Computed values

TaNF (P3m1) was studied in PBE+D3(BJ), where its density of states within about 0.2 eV of the Fermi energy equals 0.831 states/eV per atom and its avg. Fermi velocity v$_{F}$ equals 2.227 10⁵ m/s. An ultrathin sheet of In$_{2}$BiSbSe$_{3}$Te$_{3}$ was studied in DFT (LDA) (remark: doubtful), where its CBM depth below vacuum equals 5.3 eV.